Computed values

We ran RPBE on an O vacancy near the interface of amorphous SiO2 on amorphous InGaZnO4 (5.9 Å into the amorphous SiO2 from interface 2, total charge 0, reaction: Si-Si + a free H atom → Si• + H-Si, or a bridge of H) (remark: one path at one site in one model; not checked against measurements) and found that its energy of the transition state relative to the neutral site alone and a free H atom is 0.21 eV.